Within r2SCAN+rVV10, GaLaBaS4 (P21/m, no. 11) is found to have a formation energy from the elements of -2.0 eV/atom.
Hf2GaAl5 (Pbam) was studied in r²SCAN, where its formation energy from the elements equals -0.4 eV/atom.
C16H13BrN4O4S (P-1, no. 2) was studied in r2SCAN+rVV10, where its formation energy from the elements equals -0.1 eV/atom.
InNiCuF6 (P-31c, no. 163) was studied in r2SCAN+U, where its formation energy from the elements equals -2.2 eV/atom.
SrRb2P4O12 (I-4, no. 82) was studied in r²SCAN, where its formation energy from the elements equals -2.6 eV/atom.
Within r²SCAN, SrCuTiSe3 (Cmcm) is found to have a formation energy from the elements of -1.4 eV/atom.
Within r²SCAN, Pt2Mg3Ba2 (C2/m, no. 12) is found to have a formation energy from the elements of -0.6 eV/atom.
CdCu5Br12 (C2/m, no. 12) was studied in r2SCAN+U+rVV10, where its formation energy from the elements equals -0.5 eV/atom.
AlZr2Mg (P4/mmm, no. 123) was studied in r²SCAN, where its formation energy from the elements equals -0.2 eV/atom.
TaTi (P4/mmm, no. 123) was studied in r²SCAN, where its formation energy from the elements equals 0.1 eV/atom.
Within r²SCAN, SrCa2Ag4 (Immm) is found to have a formation energy from the elements of -0.3 eV/atom.
Within r2SCAN+rVV10, C12H12O3 (P-1, no. 2) is found to have a formation energy from the elements of -0.2 eV/atom.